Computed values

- monoclinic Sn2TiS4TeSe [Cm]: rMS-RPBEl (remark: doubtful: it includes the strain energy of another functional's geometry) mixing energy relative to Sn2TiS4Se2 and Sn2TiS4Te2 in the C2/m structure -7.671 meV atom⁻¹